| crystal | case | method | remark | share of the named motion in the band [%] |
|---|---|---|---|---|
| low-cristobalite SiO2(101) (single-silanol coverage: 4.9 nm⁻²) | band of the torsion of OH bonded to Si (mixed with the Si-O stretch of OH bonded to Hf and Si; bend of OH bonded to Hf; one mode per cell) at the reacting site before the step O-HfCl2(OH)* + H2O → O-HfCl(OH)2* + HCl (earlier: HfCl4 binds at O-H and loses Cl as HCl, then H2O replaces the grafted group's Cl with OH, releasing HCl), lateral cell size 1.6 nm² | r2SCAN+rVV10 | - | 31 |
| fluorinated α-Al2O3(0001), with 15.3 bridging F per nm² | band of the symmetric Al-F stretch of F bonded to two Al (mixed with the skeletal bend at Al bonded to three F and three O; one mode per cell), lateral cell size 1.4 nm² | r2SCAN+rVV10 | less sure, as it couples to atoms that were held | 73 |
| clean Si(001)-2×1 | band of the wag of SiH2 bonded to C and Ge (mixed with the rock of CH3 bonded to Si; Si-C stretch of CH3 bonded to Si; one mode per cell) at the reacting site after the step SiH3CH3(g) → SiH2CH3* + H* (at neighbouring atoms of two dimers in one row (bare Si and bare Ge)), 2.4 nm² cell | r2SCAN+rVV10 | the product may have lower forms | 42 |
| clean β-Si3N4(0001) surface | band of the rock of CH3 bonded to two Si (mixed with the umbrella of CH3 bonded to two Si; one mode per cell) at the reacting site after the step SiMe3(NMe2) → SiMe3* + NMe2*, lateral cell size 1.5 nm² | r2SCAN+rVV10 | the product may have lower forms | 71 |